| Crystal | Space group | Case | Theory | Remark | Result |
|---|---|---|---|---|---|
| MgHfFe₄ | F-43m | - | r2SCAN meta-GGA | - | magnetic moment 1.3 μB per atom |
| MnGaSi | I4/mmm | - | HSE06 hybrid DFT | - | formation energy from the elements 0.3 eV per atom |
| TiPt4Al | Cmmm | +2% biaxial strain in the (001) plane | EAM (force field) | doubtful: it relaxed to a cell whose proportions differ from the given one's by over 8%; without LO-TO splitting | highest optical phonon frequency at Γ 298 1/cm |
| ZnB₂O₄ | C2/c | - | RPA@r²SCAN | - | formation energy from the elements -2.4 eV per atom |
| GeSi₅ | I-4m2 | -3% axial strain in the [110] direction | r2SCAN meta-GGA | - | mean lateral strain ε_lat 0.849 % |
| Ca4SbTe2Cl | I4/mmm | - | DFT (PBEsol) | - | theoretical bandgap 1.0 eV |
| HfFeIrAl | F-43m | - | DFT (PBEsol) | - | minimum optical phonon frequency ω_min at the Γ point (imaginary modes negative) 184.0 1/cm |
| LiNbO2 | P63/mmc | +1% uniaxial strain along [11-20] | r2SCAN meta-GGA | - | mean lateral strain ε_lat -0.189 % |
| In₃GaAs₃Sb | R3m | - | HSE06 hybrid DFT | - | theoretical minimum direct band gap 0.341 eV |
| Ni3ZnC | Pm-3m | +1.6% biaxial strain in the (001) plane, other dimensions held | DFT (PBEsol) | - | minimum optical phonon frequency ω_min at the Γ point (imaginary modes negative) 138.6 1/cm |
| AlB₃P₃As | Pm | - | SG4 | - | elastic Debye temperature θD 694.5 K |
| MgZn₄SeTe₄ | R3m | at a pressure of 4 GPa | r²SCAN+D4 | - | average high-frequency dielectric constant 6.969; direction-averaged n(0) 2.640 |
| CrN | P-6m2 | lattice parameters set to MoN values | MS-B86bl | - | magnetic moment 0.5 μB per atom |
| LuNbO4 | C2/m | - | MS0 | - | volume per atom 15 Å³ per atom |
| Hf₂SnSb₃ | P-4m2 | - | r2SCAN meta-GGA | without LO-TO splitting | highest optical phonon frequency at Γ 197 1/cm |
| YCuTe₂O₈ | P-1 | - | r2SCAN meta-GGA | - | volume per atom 13 Å³ per atom |